Simulation summary

Mo substituting for Ir in A15 Ti3Ir [Pm-3n] (1 in 8) was studied in r²SCAN, where its substitution energy equals 2.83 eV.
Within r²SCAN, a nickel-for-silicon substitution in tetragonal Hf$_3$Si$_2$ [#127] (1 of 12 replaced) is found to have a substitution energy of 1.56 eV.
A ruthenium-for-tin substitution in tetragonal S$_2$Sn [#141] (1 of 8 replaced) was studied in r²SCAN+D3(BJ), where its substitution energy equals 0.86 eV.
Within HSE06, a selenium-for-phosphorus substitution (site 3 of 3) in orthorhombic AsGa$_8$P$_7$ [#42] (1 of 14 replaced) (remark: doubtful: it includes the strain energy of another functional's geometry) is found to have a substitution energy of 1.08 eV.